First-principles data

- hexagonal NbAu2 intermetallic [No. 191], (10-10) slab, thickness t = 8.0 Å: PBEsol work function 5.34 eV
- trigonal Ti3MoAl2 intermetallic [No. 164], (10-10) slab, thickness t = 15.4 Å: LDA work function 4.12 eV
- Nb3Rh [Fm-3m], (110) surface, 6.8 Å film: BEEF-vdW work function 4.65 eV
- tetragonal NpAsS [No. 129], (100) slab, thickness t = 5.7 Å: PBEsol work function 3.99 eV